DFT results

GGA-PBEsol gives MoO6W2 (P-31m) an average volume per atom of 11 Å³/atom.